First-principles data

Fe2(SeO3)3 (space group P63/m, No. 176); RPBE; spin moment per Fe atom: 3.69 Bohr magnetons